DFT results

| compound | symmetry | system | functional | remark | result |
|---|---|---|---|---|---|
| Mo(110) with no preadsorbed species | - | band of the in-plane vibration of H bonded to three Mo (mixed with the up-and-down vibration of H bonded to three Mo; the 3rd highest in wavenumber of 3 such; 2 modes per cell) at the reacting site after the step SiH3* → SiH2* + H* (earlier: SiH4 dissociates at its bond to H), 1.1 nm² per periodic cell | r2SCAN+rVV10 | such values missed their lab check in r2SCAN+rVV10; the product may have lower forms | intensity-weighted centroid of the harmonic frequencies 790 cm^-1; harmonic wavenumber with deuterium substituted for hydrogen 559 cm^-1 |
| monoclinic HfO2 | P21/c | Nb on Hf's site next to Si on Hf's site, charge 0, C1 symmetry, local vibrational mode: the 2nd highest of 2, mainly a stretch of O-Si | PBEsol at r2SCAN's lattice | its lab check passed, but had no case like this; may lie within the host's longitudinal optical band | harmonic vibrational frequency 833 cm^-1 |
| Si(111)–OH at 100% coverage of the Si atop sites | - | band of the O-H stretch of OH bonded to Si (8 modes per cell) at the reacting site before the step O-H* + HfCl4 → O-HfCl3* + HCl, 1.2 nm² per periodic cell | r2SCAN+rVV10 | an idealized termination | intensity-weighted centroid of the harmonic frequencies 3768 cm^-1; 0→1 transition wavenumber (Morse oscillator estimate) 3579 cm^-1; harmonic wavenumber with deuterium substituted for hydrogen 2743 cm^-1 |
| zinc-blende GaAs | - | silicon–oxygen defect pair (Si_As–O_As), charge 0, Cs symmetry, local vibrational mode: the 4th highest of 6 | r²SCAN | - | harmonic vibrational frequency 388 cm^-1; harmonic vibrational frequency with ¹⁸O substituted for ¹⁶O at the defect O atom 368 cm^-1 |